* In₈Al₄P₆SbAs₅ (Cm): HSE06 (remark: doubtful: it includes the strain energy of another functional's geometry) energy of mixing from In4Al2P3As3 and In4Al2P3Sb3 in the P3m1 structure 5.619 meV/atom